Simulation summary

MoReS₄ in Pm, freestanding sheet, 2-layer slab / PBE+D3(BJ) / work function φ 4.38 eV
RuNiGaAl in P4mm, (1 1 0) slab, 8.4 Å slab / PBEsol / work function φ 4.87 eV